First-principles data

compound; symmetry; theory; result
trigonal ZrPaI₆; P3̄1m; r2SCAN+rVV10; "electron mass (in the ab plane) 3.0 m_e; electron mass (along c) 3.4 m_e"
trigonal WSnMnO₆; P3̄1c; r2SCAN+U; electron mass (in the ab plane) 0.58 m_e